{"compound": "D023 hafnium trialuminide(101)", "system": "Al termination above Al and Hf", "method": "r²SCAN", "WF [eV]": 4.1}
{"compound": "Ti5NbO12(110)", "space_group": "C2/m, #12", "system": "O termination above O and 2 Ti", "method": "r²SCAN", "WF [eV]": 4.2}
{"compound": "YCu2O4(11-1)", "space_group": "C2/c, #15", "system": "O termination above YO", "method": "r²SCAN", "WF [eV]": 4.6}
{"compound": "antiperovskite Mn3SnN(111)", "space_group": "Pm-3m, #221", "system": "a half layer of N termination above Mn3Sn", "method": "r²SCAN", "WF [eV]": 4.6}